| formula | symmetry | method | average electron effective mass [m₀] |
|---|---|---|---|
| CaLa2SnO6 | R3 | PBEsol | 0.62 |
| Sr3CaN2F2 | R-3m | HSE06 | 0.38 |
| AlIn2GaO4F4 | Cm | r²SCAN | 0.35 |
| Cd2HgSeTe2 | Cm | r²SCAN | 0.05 |